DFT results

MgInBi2 (P4/mmm) by r2SCAN+rVV10 -> Fermi-level density of states 0.46 per eV per atom
Pd2Au8In (#12) by r2SCAN -> Fermi-level density of states 0.33 per eV per atom